Simulation summary

NaLi3SiO4 in #88 by r²SCAN -> DOS effective mass m_d* of the conduction band 0.56 mₑ, effective conduction band density of states (300 K) 1.1e+19 cm⁻³, energy difference between the first and second conduction bands 1.77 eV, effective mass (holes) 13 mₑ, DOS effective mass m*_DOS (holes) 14 mₑ, valence-band effective DOS at room temperature 1.3e+21 cm⁻³
Pd8Zn2Se in P4/mmm by r²SCAN -> interband part of Im ε(ω) at a photon energy of 0.5 eV 60, interband part of Im ε(ω) at a photon energy of 0.75 eV 44, interband part of Im ε(ω) at a photon energy of 1 eV 44, interband part of Im ε(ω) at a photon energy of 1.25 eV 44, interband part of Im ε(ω) at a photon energy of 1.5 eV 37, interband part of Im ε(ω) at a photon energy of 2 eV 20
TiRuO4 in #65 by r²SCAN -> ratio of bulk to shear moduli (K/G) 2.30, v_l 8.45 km s⁻¹, shear wave velocity 4.43 km s⁻¹, average acoustic velocity 4.96 km s⁻¹, characteristic Debye temperature Θ 673 K, minimum lattice contribution to the thermal conductivity 2.0 W/(m K)
Cs2SrV3F12 in #12 by r²SCAN+U -> E_form -3.4 eV per atom